Calculated properties

formula, space group, method, theoretical E_g [eV]
Ca6La14BeSn7O42, P1, DFT-HSE06, 5.6